DFT results

HSE06 predicts that an O vacancy with added 2 H near the interface of amorphous Al2O3 on β-Ga2O3(-201) (3.1 Å into the amorphous Al2O3 from interface 1) (remark: one site in one model; its depth differs with its charge; this method missed its lab check) has an isotropic hyperfine coupling constant A_iso of the 1H nucleus with the most spin density, charge state +3 of 706.9 MHz.

HSE06 gives interstitial H near the interface of nitrided SiO₂ on 4H-SiC(112̄0) (4.9 Å deep in the amorphous SiO₂ measured from interface #2, number of bonds: 1 to O for charge +1 e, 1 to Si for charge -1 e) (remark: one site in one model; this method missed its lab check) an isotropic hyperfine coupling constant A_iso of the 1H nucleus with the most spin density, charge state 0 of 1464.5 MHz.

HSE06 gives an H interstitial near the interface of pseudomorphic Al₀.₅Ga₀.₅N with GaN(0001) (2.4 Å into the Al0.5Ga0.5N from interface 1, the Ga face, (0001), of GaN against Al0.5Ga0.5N, bonded to 1 N at charge +1, bonded to 1 Al + 2 Ga at charge -1) (remark: one site in one model; this method missed its lab check) an isotropic hyperfine coupling constant A_iso of the 1H nucleus with the most spin density, charge state 0 of 1191.2 MHz.